Simulation summary

BaIn2I6 in R3 (wavelength: 400, thickness: 2000, diameter: 80, bias: 5, gap: HSE06, bands: semilocal) was studied in HSE06, with r2SCAN's spin-orbit correction, where its calculated energy gap of the photodiode's absorbing layer equals 2.96 eV.
hexagonal YGaO3 in P6_3cm, hexagonal was studied in HSE06, with r2SCAN's spin-orbit correction, where its calculated energy gap of the photodiode's absorbing layer equals 4.76 eV.
samarium digermanate (Sm2Ge2O7) in C2/m, monoclinic was studied in HSE06, without spin-orbit coupling (remark: 4f levels left out), where its calculated energy gap of the photodiode's absorbing layer equals 5.73 eV.
thorium(IV) silicate (ThSiO4) in I4_1/amd, tetragonal was studied in HSE06, with r2SCAN's spin-orbit correction, where its calculated energy gap of the photodiode's absorbing layer equals 6.93 eV.
Within HSE06, with r2SCAN's spin-orbit correction, Sb2O(SO4)2 in P41212 is found to have a calculated energy gap of the photodiode's absorbing layer of 5.52 eV.
Within HSE06, with r2SCAN's spin-orbit correction, Sr2ZrO4 in P4_2/ncm, tetragonal is found to have a calculated energy gap of the photodiode's absorbing layer of 4.91 eV.
Within HSE06, with r2SCAN's spin-orbit correction, ThRu2P2 in Pnma is found to have a calculated energy gap of the photodiode's absorbing layer of 0.62 eV.
Zn2Si2SbAs3 in C2 was studied in HSE06, with r2SCAN's spin-orbit correction, where its calculated energy gap of the photodiode's absorbing layer equals 1.30 eV.
dicalcium lead tetraoxide (Ca2PbO4) in Pbam, orthorhombic was studied in HSE06, with r2SCAN's spin-orbit correction, where its calculated energy gap of the photodiode's absorbing layer equals 2.76 eV.
Within HSE06, with r2SCAN's spin-orbit correction, RhSbSe in P213 is found to have a calculated energy gap of the photodiode's absorbing layer of 1.16 eV.
antimony selenide iodide (SbSeI) in Pnma, orthorhombic was studied in HSE06, with r2SCAN's spin-orbit correction, where its calculated energy gap of the photodiode's absorbing layer equals 1.80 eV.
Within HSE06, with r2SCAN's spin-orbit correction, monoclinic diarsenic triselenide is found to have a calculated energy gap of the photodiode's absorbing layer of 1.99 eV.
lanthanum oxide bromide (LaOBr) in P4/nmm, tetragonal was studied in HSE06, with r2SCAN's spin-orbit correction, where its calculated energy gap of the photodiode's absorbing layer equals 5.16 eV.
coesite (silicon(IV) oxide) in C2/c, monoclinic was studied in HSE06, without spin-orbit coupling, where its calculated energy gap of the photodiode's absorbing layer equals 7.71 eV.
Bi4MgO9 in P2/c, monoclinic was studied in HSE06, with r2SCAN's spin-orbit correction, where its calculated energy gap of the photodiode's absorbing layer equals 2.39 eV.
Within HSE06, without spin-orbit coupling, scandium orthoaluminate (ScAlO3) in P6_3cm, hexagonal (wavelength: 193, thickness: 2000, diameter: 50, bias: 3, gap: HSE06, bands: semilocal) is found to have a calculated energy gap of the photodiode's absorbing layer of 6.35 eV.